Q: What does r²SCAN+rVV10 on rescaled PBEsol geometries give for adsorbed atomic N on the (111) surface of Cu [Fm-3m] (unreconstructed, with the B step (close-packed, with a triangular microfacet), on the vicinal (332) surface with terraces 11.7 Å wide, one N per 7.6 Å of step, with N in the terrace's middle, in an hcp hollow, bonded to 3 Cu of the terrace) (remark: not checked against measurements)?
A: The relative energy ΔE with respect to the most favorable terrace site is 0.10 eV.

Q: What does RPBE on rescaled PBEsol geometries give for adsorbed atomic O on the (111) surface of Rh [Fm-3m] (unreconstructed, with the B step (close-packed, with a triangular microfacet), on the vicinal (332) surface with terraces 12.3 Å wide, one O per 8.0 Å of step, with O in the terrace's middle, in an hcp hollow, bonded to 3 Rh of the terrace) (remark: not checked against measurements)?
A: The relative energy ΔE with respect to the most favorable terrace site is 0.05 eV.

Q: What does RPBE on rescaled PBEsol geometries give for adsorbed atomic Cl on the (0001) surface of Ru [P63/mmc] (unreconstructed, with the B step (close-packed, with a triangular microfacet), on the vicinal (01-19) surface with terraces 10.5 Å wide on average, between A and B steps in turn, one Cl per 8.1 Å of step, with Cl in the terrace's middle, in an hcp hollow, bonded to 3 Ru of the terrace) (remark: not checked against measurements; a single point with large forces left, so relaxing it would change the energy)?
A: The relative energy ΔE with respect to the most favorable terrace site is 0.09 eV.

Task: estimate the PBEsol result for the H adatom on the (111) surface of Pt [Fm-3m, no. 225] (fcc-site H* at the step with bonds to 2 Pt(edge) and 1 Pt(terrace), 1 H* per 8.3 Å of close-packed B step (triangular microfacet), unreconstructed vicinal (332), 12.8 Å terraces) (remark: not checked against measurements).
Answer: relative energy ΔE with respect to the most favorable terrace site -0.04 eV

Task: estimate the PBEsol result for the O adatom on the (111) surface of Ni [Fm-3m, no. 225] (surface: vicinal (557) (no reconstruction), step: type A (close-packed, square microfacet), terrace width: 12.0 Å, coverage: 1 O per 7.3 Å of step, site: terrace-center hcp, coordination: 3 terrace Ni) (remark: not checked against measurements).
Answer: relative energy ΔE with respect to the most favorable terrace site 0.13 eV